Relaxed structures from a DFT study of an In vacancy near the interface of Al2O3 on In-terminated InP(001)

They can include metastable forms and reference structures, such as a clean host or a free molecule. Learned potentials proposed many of the starting structures, and made any amorphous part.

A periodic cell (Al58H2In55O98P48, charge -2, net moment 1 μB), relaxed in r2SCAN:
261
Lattice="11.8136 0 0 0 11.8136 0 0.3338 0.4991 31.6408" pbc="T T T"
In 6.466 5.737 0.02
In 0.528 0.145 0.097
O 7.929 10.853 0.109
In 9.006 3.074 0.168
In 11.508 6.331 0.182
In 2.781 3.343 0.253
In 6.108 0.045 0.451
In 2.97 9.11 1.029
In 8.961 9.252 0.953
P 4.545 4.778 1.58
P 7.45 1.789 1.732
P 10.318 4.664 1.718
P 1.575 1.736 1.841
P 7.347 7.503 1.792
P 1.386 7.426 1.863
P 10.682 10.8 1.899
P 4.595 10.652 2.071
In 0.051 3.222 3.238
In 5.929 3.295 3.186
In 9.012 0.329 3.272
In 3.097 6.1 3.274
In 8.88 6.109 3.3
In 3.023 0.367 3.424
In 6.022 9.003 3.431
In 0.095 9.134 3.367
P 1.593 4.638 4.744
P 10.406 7.598 4.749
P 7.543 10.594 4.74
P 4.573 1.819 4.797
P 10.432 1.791 4.809
P 7.414 4.652 4.779
P 4.469 7.591 4.844
P 1.623 10.582 4.822
In 6.026 0.253 6.248
In 0.128 6.159 6.235
In 0.129 0.275 6.275
In 3.057 3.232 6.328
In 8.916 3.212 6.29
In 5.983 6.115 6.327
In 8.982 9.104 6.273
In 3.075 9.145 6.35
P 10.437 4.694 7.702
P 1.587 7.634 7.745
P 7.456 7.656 7.723
P 10.499 10.566 7.706
P 1.627 1.713 7.801
P 7.494 1.692 7.758
P 4.575 10.616 7.78
P 4.514 4.674 7.857
In 11.892 3.209 9.214
In 8.971 6.194 9.181
In 8.951 11.933 9.22
In 6.029 3.138 9.293
In 3.085 6.271 9.324
In 0.151 9.127 9.265
In 6.086 9.171 9.319
In 3.099 0.224 9.35
P 10.395 1.709 10.633
P 7.458 4.743 10.65
P 1.518 4.757 10.651
P 10.447 7.629 10.673
P 4.504 7.796 10.822
P 1.612 10.567 10.798
P 7.43 10.703 10.766
P 4.557 1.732 10.927
In 8.894 9.125 12.05
In 8.858 3.163 12.074
In 11.858 0.262 12.168
In 2.939 3.302 12.152
In 5.992 6.213 12.178
In 11.867 6.167 12.208
P 5.461 0.498 12.57
In 3.235 9.404 12.583
P 7.168 1.738 13.437
P 1.487 1.81 13.595
P 10.345 4.605 13.616
P 4.463 4.727 13.618
P 7.517 7.635 13.645
P 10.326 10.571 13.602
P 1.518 7.699 13.652
In 3.37 12.033 14.381
In 5.737 9.24 14.674
In 8.73 0.25 14.943
In 5.88 3.206 15.102
In 8.939 6.098 15.149
In 2.948 6.157 15.082
In 11.788 9.107 15.144
In 11.786 3.159 15.17
P 1.551 10.857 16.182
P 4.584 1.412 16.381
P 4.595 7.614 16.406
P 7.125 10.703 16.366
P 10.303 1.571 16.561
P 7.425 4.577 16.631
P 1.521 4.666 16.581
P 10.47 7.481 16.724
In 8.717 9.116 17.447
In 2.933 9.163 17.368
In 2.994 2.862 17.592
In 6.262 6.431 17.913
In 0.329 0.369 18.053
In 8.827 2.946 18.111
O 1.48 7.947 18.32
In 6.007 0.349 18.363
In 0.434 6.163 18.405
O 7.274 8.071 18.592
O 1.442 1.994 18.745
O 7.733 1.382 19.118
O 4.375 3.274 19.119
H 9.612 3.968 19.27
O 2.623 10.15 19.278
O 8.565 10.22 19.311
O 3.318 5.955 19.65
O 4.289 0.648 19.741
Al 1.29 8.985 19.705
O 5.575 10.187 19.811
O 0.64 4.572 19.883
Al 4.542 4.786 19.948
O 6.018 5.788 19.942
Al 7.091 9.267 19.887
O 11.398 9.327 19.985
O 11.471 11.773 20.008
Al 1.062 2.893 20.195
Al 10.047 10.622 20.255
Al 3.937 10.81 20.286
O 11.682 6.929 20.618
Al 4.324 2.201 20.702
Al 7.909 1.395 20.917
O 11.369 2.435 21.014
O 6.198 2.157 21.107
Al 3.027 6.778 21.115
O 2.222 8.307 21.075
O 2.532 2.9 21.199
O 9.478 0.426 21.301
Al 0.386 5.47 21.363
O 7.108 8.204 21.369
Al 6.14 6.686 21.498
Al 10.923 8.324 21.475
O 4.691 3.992 21.553
O 9.515 9.527 21.57
Al 11.337 0.735 21.702
O 8.48 3.035 21.685
O 3.131 10.627 21.971
Al 10.207 3.227 22.126
Al 6.641 3.655 22.093
O 2.052 5.621 22.118
O 4.48 6.883 22.121
O 7.255 11.943 22.127
O 4.217 1.164 22.329
O 10.864 4.868 22.377
O 1.179 0.875 22.527
O 6.861 5.421 22.534
Al 3.013 4.043 22.556
O 9.815 7.375 22.628
Al 2.112 9.232 22.601
Al 8.417 8.551 22.652
O 0.292 9.036 22.669
Al 5.896 1.061 22.78
Al 8.906 11.506 22.977
Al 2.802 12.117 22.972
O 10.802 11.454 23.171
O 10.909 2.338 23.488
O 6.438 2.666 23.553
Al 10.192 5.997 23.625
O 1.562 3.694 23.75
O 2.833 8.08 23.773
O 8.498 9.968 23.837
Al 0.945 2.018 23.926
O 4.093 4.719 23.851
Al 3.767 6.537 23.937
O 7.56 7.692 24.017
Al 11.721 10.212 23.958
O 8.766 1.091 24.146
Al 7.167 6 24.227
O 1.733 10.31 24.229
O 8.873 5.179 24.44
O 2.732 1.194 24.53
O 6.083 0.424 24.571
O 11.659 6.333 24.59
Al 7.262 1.728 24.773
O 5.255 6.826 24.844
Al 1.127 5.072 24.851
Al 10.221 1.639 25.099
Al 2.349 8.951 25.238
Al 8.131 8.949 25.272
O 12.009 1.396 25.403
Al 4.973 4.54 25.372
O 6.716 4.754 25.411
O 2.559 5.927 25.374
O 10.947 9.559 25.401
O 6.315 9.56 25.573
O 9.399 7.584 25.758
Al 8.445 4.125 25.9
Al 11.313 7.747 25.863
Al 3.645 1.373 26.04
O 10.142 3.312 26.006
Al 5.365 8.152 26.03
Al 6.038 11.239 26.044
O 4.558 2.948 26.12
O 7.758 2.486 26.227
O 0.992 4.259 26.443
O 1.195 8.3 26.378
O 3.684 8.727 26.356
O 9.683 0.461 26.49
O 4.527 11.8 26.737
O 8.545 9.722 26.883
Al 10.228 10.514 26.874
Al 0.719 0.958 26.984
O 4.457 5.312 27.003
Al 2.575 5.07 27.13
Al 11.373 3.576 27.249
O 11.054 6.523 27.202
Al 9.288 6.64 27.24
O 6.515 7.451 27.239
O 12.031 11.158 27.24
O 2.357 1.42 27.3
O 8.592 5.05 27.44
O 6.9 12.073 27.407
Al 8.382 1.288 27.587
Al 2.561 8.071 27.745
Al 4.777 3.627 27.884
O 11.515 1.977 28.044
O 1.889 6.409 28.103
Al 7.62 8.867 28.242
Al 5.515 6.319 28.263
O 3.035 3.775 28.358
O 10.778 9.421 28.416
Al 5.364 12.142 28.538
O 4.86 2.055 28.619
O 6.116 4.621 28.646
Al 12.05 6.125 28.565
O 4.116 7.532 28.551
O 6.043 9.686 28.613
O 8.502 2.678 28.748
O 8.806 7.479 28.657
O 11.653 4.418 28.826
Al 0.383 10.354 28.774
Al 3.04 1.903 28.932
Al 7.845 4.259 28.917
O 1.973 9.508 28.863
O 9.206 12.137 29.041
O 3.663 11.926 29.334
Al 10.668 1.209 29.43
Al 5.145 8.548 29.57
Al 9.977 8.408 29.678
O 8.441 9.551 29.746
O 11.434 7.1 29.816
O 6.101 7.091 29.929
O 11.793 11.695 29.912
Al 3 10.489 29.983
Al 8.044 11.219 30.002
O 6.437 12.021 30.03
O 1.727 2.14 30.145
Al 0.572 3.494 30.185
O 8.117 4.842 30.618
O 10.909 2.485 30.727
O 4.155 9.364 30.723
H 4.277 3.054 30.855
O 1.289 4.747 31.193
O 10.378 8.487 31.423
O 2.118 10.84 31.454

A periodic cell (Al58H2In55O98P48, charge +1), relaxed in HSE06:
261
Lattice="11.8136 0 0 0 11.8136 0 0.3338 0.4991 31.6408" pbc="T T T"
In 6.411 5.683 0.015
In 0.502 0.113 0.069
O 7.847 10.782 0.113
In 8.956 3.028 0.167
In 11.466 6.268 0.179
In 2.721 3.288 0.252
In 6.045 11.79 0.451
In 8.891 9.182 0.91
In 2.902 9.048 0.979
P 4.496 4.707 1.591
P 7.394 1.721 1.731
P 10.264 4.611 1.73
P 1.514 1.672 1.842
P 7.291 7.437 1.798
P 1.33 7.379 1.872
P 10.613 10.729 1.876
P 4.516 10.575 2.071
In 8.939 0.241 3.236
In 11.787 3.144 3.217
In 5.871 3.218 3.171
In 3.025 6.019 3.246
In 8.812 6.043 3.287
In 11.81 9.062 3.343
In 2.928 0.268 3.409
In 5.936 8.918 3.401
P 1.51 4.565 4.738
P 7.467 10.495 4.729
P 4.492 1.724 4.771
P 10.334 1.718 4.793
P 7.346 4.59 4.785
P 4.397 7.495 4.839
P 10.319 7.531 4.767
P 1.482 10.517 4.841
In 5.959 0.169 6.176
In 11.833 6.057 6.207
In 11.773 0.193 6.271
In 2.965 3.118 6.267
In 8.85 3.153 6.262
In 5.907 6.036 6.314
In 2.938 9.015 6.267
In 8.865 9.003 6.27
P 7.386 1.644 7.723
P 10.346 4.614 7.744
P 1.463 7.534 7.734
P 4.458 10.509 7.662
P 1.472 1.657 7.763
P 4.457 4.524 7.814
P 7.401 7.52 7.799
P 10.272 10.529 7.776
In 2.955 11.922 9.144
In 11.78 3.124 9.241
In 2.95 6.046 9.181
In 5.859 9.026 9.169
In 11.766 9.013 9.171
In 8.813 0.225 9.267
In 5.982 3.069 9.297
In 8.863 6 9.299
P 4.461 7.497 10.649
P 1.444 10.503 10.619
P 4.528 1.421 10.742
P 1.497 4.598 10.689
P 10.298 7.596 10.708
P 10.292 1.675 10.759
P 7.143 10.63 10.752
P 7.476 4.442 10.87
In 2.947 9.014 12.001
In 3.006 3.095 12.121
In 6.02 6.108 12.136
P 5.881 11.987 12.062
In 11.833 11.996 12.125
In 11.833 6.119 12.168
In 8.831 9.142 12.159
In 8.839 2.877 12.565
P 4.527 10.637 13.23
P 1.44 1.774 13.585
P 4.471 4.645 13.558
P 7.46 7.605 13.647
P 1.492 7.672 13.615
P 10.272 10.639 13.621
P 10.384 4.653 13.675
In 3.075 0.306 14.803
In 8.842 0.686 14.78
In 6.037 9.318 14.892
In 2.999 6.175 15.03
In 11.744 9.118 15.097
In 11.858 3.266 15.217
In 8.999 6.169 15.166
In 5.795 3.424 15.299
P 4.636 7.696 16.338
P 1.47 10.796 16.3
P 7.332 10.99 16.31
P 4.662 1.49 16.407
P 10.403 1.685 16.613
P 1.608 4.754 16.604
P 7.491 4.664 16.67
P 10.491 7.564 16.734
In 2.974 9.155 17.418
In 8.799 9.279 17.437
In 3.05 2.957 17.66
In 6.312 6.544 17.934
In 0.326 0.474 18.13
In 8.886 2.992 18.183
O 1.503 8.002 18.337
In 6.088 0.365 18.46
In 0.525 6.205 18.494
O 7.287 8.234 18.494
O 1.509 2.056 18.756
O 7.791 1.431 19.139
O 4.449 3.345 19.123
H 9.597 4.107 19.288
O 2.717 10.168 19.276
O 8.638 10.295 19.299
O 4.331 0.712 19.711
O 3.337 5.998 19.655
Al 1.341 9.042 19.736
O 5.67 10.313 19.777
O 0.678 4.6 19.901
O 6.033 5.886 19.911
Al 7.168 9.337 19.888
Al 4.578 4.848 19.978
O 11.454 9.376 19.999
O 11.515 11.826 20.038
Al 1.108 2.924 20.233
Al 10.106 10.674 20.3
Al 3.992 10.881 20.305
O 11.713 6.943 20.593
Al 4.382 2.252 20.728
Al 7.954 1.431 20.958
O 11.395 2.478 20.997
O 6.242 2.19 21.105
Al 3.055 6.807 21.141
O 2.261 8.339 21.079
O 2.591 2.937 21.204
O 9.516 0.451 21.321
O 7.143 8.242 21.329
Al 0.406 5.496 21.39
Al 6.176 6.729 21.512
Al 10.959 8.345 21.474
O 9.537 9.528 21.539
O 4.739 4.028 21.556
O 8.521 3.064 21.687
Al 11.354 0.808 21.788
O 3.168 10.657 21.958
Al 10.242 3.26 22.135
Al 6.679 3.676 22.115
O 2.074 5.646 22.118
O 4.516 6.903 22.116
O 7.289 11.966 22.125
O 4.264 1.164 22.311
O 10.889 4.894 22.396
O 1.224 0.91 22.528
O 6.894 5.445 22.516
Al 3.033 4.078 22.578
O 9.852 7.392 22.609
Al 8.454 8.565 22.645
Al 2.146 9.259 22.612
O 0.327 9.046 22.663
Al 5.933 1.066 22.805
Al 8.935 11.523 22.998
Al 2.838 12.14 22.975
O 10.831 11.446 23.172
O 10.948 2.287 23.438
O 6.475 2.667 23.554
Al 10.202 6.034 23.649
O 1.579 3.718 23.748
O 2.868 8.096 23.764
O 8.528 9.974 23.822
O 4.121 4.741 23.854
Al 1.003 2.03 23.95
Al 3.793 6.555 23.97
O 7.581 7.707 23.984
Al 11.749 10.21 23.963
O 8.795 1.106 24.151
Al 7.177 6.02 24.228
O 1.767 10.32 24.212
O 8.882 5.197 24.434
O 2.761 1.222 24.526
O 6.117 0.429 24.575
O 11.68 6.354 24.591
Al 7.291 1.733 24.789
O 5.293 6.846 24.846
Al 1.144 5.098 24.859
Al 10.243 1.648 25.111
Al 2.378 8.96 25.232
Al 8.152 8.958 25.264
O 12.029 1.424 25.409
Al 4.993 4.544 25.381
O 6.732 4.756 25.393
O 2.583 5.944 25.369
O 10.971 9.566 25.402
O 6.341 9.572 25.577
O 9.416 7.585 25.735
Al 8.463 4.137 25.894
Al 11.337 7.765 25.867
O 10.168 3.329 25.973
Al 5.388 8.167 26.046
Al 3.654 1.391 26.058
O 4.569 2.96 26.124
Al 6.052 11.248 26.056
O 7.785 2.498 26.232
O 3.707 8.745 26.345
O 1.006 4.284 26.442
O 1.222 8.313 26.364
O 9.697 0.473 26.498
O 4.54 11.819 26.737
O 8.571 9.721 26.875
Al 10.243 10.52 26.88
Al 0.716 0.977 26.998
O 4.47 5.32 26.999
Al 2.589 5.086 27.135
Al 11.382 3.597 27.24
O 11.068 6.547 27.199
Al 9.303 6.648 27.225
O 6.537 7.456 27.243
O 12.029 11.177 27.243
O 2.358 1.434 27.303
O 8.614 5.055 27.433
O 6.902 12.09 27.413
Al 8.391 1.294 27.594
Al 2.578 8.087 27.734
Al 4.78 3.642 27.886
O 11.509 2 28.047
O 1.905 6.428 28.096
Al 7.65 8.863 28.24
Al 5.529 6.324 28.257
O 3.041 3.793 28.359
O 10.798 9.422 28.42
O 4.136 7.548 28.525
Al 5.359 12.176 28.537
O 4.853 2.077 28.627
O 6.131 4.625 28.63
Al 12.067 6.141 28.557
O 8.824 7.474 28.65
O 6.087 9.675 28.64
O 8.541 2.687 28.746
O 11.66 4.435 28.818
O 1.984 9.529 28.84
Al 0.39 10.367 28.771
Al 3.035 1.926 28.936
Al 7.857 4.258 28.907
O 9.179 12.139 29.054
O 3.664 11.946 29.334
Al 10.635 1.227 29.417
Al 5.157 8.544 29.566
Al 9.994 8.394 29.672
O 8.473 9.545 29.743
O 11.472 7.109 29.822
O 6.075 7.068 29.945
O 11.769 11.712 29.903
Al 3.009 10.498 29.96
Al 8.009 11.2 29.989
O 6.414 12.03 30.034
O 1.709 2.147 30.144
Al 0.538 3.487 30.178
O 8.078 4.804 30.637
O 10.872 2.49 30.726
O 4.147 9.359 30.709
H 4.234 3.021 30.865
O 1.245 4.714 31.228
O 10.321 8.396 31.436
O 2.098 10.82 31.423

A periodic cell (Al58H2In55O98P48, net moment 1 μB), relaxed in HSE06:
261
Lattice="11.8136 0 0 0 11.8136 0 0.3338 0.4991 31.6408" pbc="T T T"
In 6.444 5.743 0.021
In 0.538 0.162 0.076
O 7.907 10.851 0.105
In 9.009 3.105 0.172
In 11.496 6.368 0.187
In 2.765 3.365 0.251
In 6.116 0.063 0.456
In 8.96 9.273 0.932
In 2.97 9.139 1.008
P 4.547 4.788 1.605
P 7.46 1.814 1.748
P 10.323 4.698 1.734
P 1.574 1.75 1.842
P 7.354 7.525 1.796
P 1.387 7.468 1.882
P 10.678 10.82 1.896
P 4.587 10.681 2.078
In 0.07 3.255 3.223
In 5.953 3.333 3.196
In 9.03 0.364 3.261
In 3.107 6.136 3.265
In 8.892 6.159 3.3
In 3.017 0.395 3.426
In 6.029 9.038 3.407
In 0.089 9.173 3.37
P 1.596 4.685 4.749
P 7.556 10.627 4.734
P 10.451 1.831 4.809
P 4.577 1.855 4.797
P 7.42 4.731 4.806
P 4.474 7.642 4.841
P 10.402 7.653 4.783
P 1.595 10.63 4.853
In 6.046 0.292 6.2
In 8.962 3.296 6.248
In 0.14 6.209 6.228
In 0.111 0.325 6.302
In 3.077 3.285 6.304
In 5.997 6.221 6.336
In 3.056 9.166 6.325
In 8.987 9.176 6.286
P 7.498 1.784 7.689
P 10.459 4.758 7.722
P 4.569 10.662 7.732
P 1.656 1.764 7.797
P 4.513 4.766 7.838
P 1.578 7.683 7.774
P 7.458 7.773 7.8
P 10.459 10.64 7.795
In 8.964 0.359 9.197
In 0.144 3.282 9.19
In 6.069 3.255 9.196
In 8.994 6.267 9.182
In 3.116 0.246 9.3
In 3.083 6.316 9.333
In 0.17 9.19 9.29
In 5.951 9.229 9.325
P 10.481 1.784 10.643
P 7.501 4.785 10.63
P 1.611 4.731 10.697
P 10.425 7.728 10.704
P 4.776 1.668 10.784
P 1.692 10.592 10.82
P 7.379 10.88 10.798
P 4.485 7.842 10.889
In 8.968 3.267 12.041
P 6.042 0.336 12.13
In 11.908 0.27 12.137
In 6.016 6.221 12.144
In 3.079 3.196 12.151
In 11.912 6.208 12.182
In 8.886 9.174 12.183
In 3.232 9.43 12.693
P 7.384 1.693 13.325
P 1.535 1.785 13.587
P 4.521 4.697 13.585
P 10.416 4.66 13.612
P 10.4 10.587 13.615
P 7.516 7.611 13.655
P 1.554 7.681 13.684
In 3.011 11.788 14.646
In 5.755 9.173 14.717
In 5.87 3.071 15.001
In 8.822 12.039 14.985
In 2.975 6.09 15.074
In 11.83 3.174 15.152
In 8.945 6.053 15.162
In 11.741 8.996 15.155
P 4.556 1.302 16.302
P 1.386 10.725 16.345
P 7.146 10.691 16.33
P 4.59 7.569 16.403
P 10.319 1.62 16.555
P 7.379 4.502 16.554
P 1.563 4.626 16.59
P 10.444 7.422 16.742
In 2.93 9.08 17.411
In 8.703 9.071 17.443
In 3.017 2.788 17.595
In 6.266 6.372 17.91
In 0.246 0.408 18.105
In 8.764 2.922 18.108
O 1.458 7.908 18.333
In 6.002 12.082 18.384
In 0.49 6.106 18.452
O 7.245 8.041 18.557
O 1.441 1.977 18.742
O 7.702 1.339 19.1
O 4.371 3.243 19.102
H 9.53 3.97 19.243
O 2.663 10.08 19.279
O 8.576 10.172 19.279
O 3.285 5.918 19.65
O 4.288 0.622 19.71
Al 1.286 8.952 19.722
O 5.607 10.2 19.771
O 0.624 4.534 19.894
O 5.987 5.757 19.913
Al 7.1 9.226 19.877
Al 4.511 4.75 19.953
O 11.404 9.304 19.992
O 11.448 11.749 20.02
Al 1.063 2.86 20.212
Al 10.04 10.586 20.27
Al 3.946 10.79 20.293
O 11.678 6.889 20.603
Al 4.329 2.168 20.711
Al 7.892 1.363 20.92
O 11.356 2.405 20.998
O 6.192 2.135 21.094
Al 3.012 6.74 21.125
O 2.215 8.27 21.078
O 2.536 2.869 21.2
O 9.455 0.385 21.294
O 7.093 8.162 21.345
Al 0.369 5.438 21.378
O 4.679 3.957 21.546
Al 6.127 6.644 21.487
Al 10.918 8.285 21.473
O 9.492 9.463 21.537
Al 11.314 0.72 21.734
O 8.476 3 21.665
O 3.125 10.599 21.954
Al 10.198 3.197 22.122
Al 6.639 3.619 22.092
O 2.035 5.586 22.115
O 4.473 6.846 22.105
O 7.241 11.921 22.129
O 4.22 1.108 22.312
O 10.849 4.836 22.384
O 1.173 0.849 22.526
O 6.855 5.386 22.516
Al 3.002 4.019 22.566
O 9.811 7.339 22.619
Al 8.409 8.51 22.644
Al 2.105 9.205 22.598
O 0.285 9 22.663
Al 5.89 1.026 22.802
Al 8.891 11.484 22.984
Al 2.792 12.082 22.975
O 10.788 11.406 23.148
O 10.903 2.28 23.46
O 6.438 2.629 23.544
Al 10.181 5.975 23.637
O 1.551 3.671 23.75
O 4.087 4.702 23.845
O 2.833 8.056 23.761
O 8.492 9.933 23.813
Al 0.947 1.991 23.927
Al 3.76 6.515 23.944
Al 11.715 10.18 23.947
O 7.546 7.666 24.005
O 8.767 1.065 24.148
Al 7.159 5.973 24.216
O 1.734 10.284 24.201
O 8.857 5.16 24.435
O 2.73 1.176 24.524
O 6.088 0.403 24.582
O 11.65 6.31 24.591
Al 7.266 1.706 24.775
O 5.246 6.805 24.846
Al 1.122 5.055 24.852
Al 10.21 1.634 25.111
Al 2.348 8.927 25.223
Al 8.125 8.932 25.263
O 11.998 1.396 25.403
Al 4.957 4.548 25.38
O 6.703 4.735 25.401
O 2.557 5.907 25.366
O 10.947 9.547 25.399
O 6.312 9.55 25.578
O 9.392 7.57 25.744
Al 8.436 4.119 25.905
Al 11.308 7.738 25.86
Al 3.634 1.376 26.045
O 10.141 3.314 25.997
Al 5.361 8.139 26.03
O 4.536 2.957 26.127
Al 6.035 11.229 26.066
O 7.766 2.475 26.217
O 3.679 8.719 26.342
O 0.983 4.263 26.445
O 1.193 8.291 26.364
O 9.677 0.46 26.5
O 4.529 11.816 26.745
O 8.546 9.714 26.869
Al 10.226 10.51 26.871
Al 0.7 0.967 26.988
O 4.444 5.317 27.011
Al 2.561 5.072 27.133
Al 11.363 3.587 27.25
O 11.042 6.536 27.209
Al 9.276 6.646 27.238
O 6.504 7.45 27.246
O 12.017 11.168 27.239
O 2.342 1.421 27.297
O 8.582 5.055 27.439
O 6.894 12.076 27.422
Al 8.378 1.294 27.594
Al 2.555 8.078 27.737
Al 4.758 3.639 27.888
O 11.506 1.991 28.049
O 1.881 6.419 28.099
Al 7.621 8.873 28.238
Al 5.501 6.325 28.268
O 3.016 3.78 28.359
O 10.776 9.434 28.418
O 4.108 7.546 28.546
Al 5.354 12.17 28.544
O 4.842 2.075 28.634
O 6.103 4.63 28.649
Al 12.044 6.138 28.567
O 6.054 9.686 28.627
O 8.493 2.692 28.742
O 8.802 7.487 28.657
O 11.652 4.43 28.826
Al 0.374 10.372 28.774
Al 3.024 1.913 28.924
Al 7.83 4.266 28.918
O 1.963 9.524 28.854
O 9.19 12.158 29.057
O 3.655 11.94 29.329
Al 10.652 1.229 29.433
Al 5.138 8.555 29.566
Al 9.973 8.42 29.672
O 8.445 9.562 29.74
O 11.435 7.107 29.828
O 6.071 7.09 29.947
O 11.782 11.715 29.914
Al 2.995 10.5 29.966
Al 8.02 11.225 29.991
O 6.42 12.041 30.045
O 1.721 2.149 30.153
Al 0.566 3.506 30.183
O 8.093 4.841 30.635
O 10.893 2.511 30.731
O 4.144 9.374 30.717
H 4.279 3.126 30.852
O 1.279 4.744 31.212
O 10.371 8.499 31.42
O 2.12 10.859 31.443
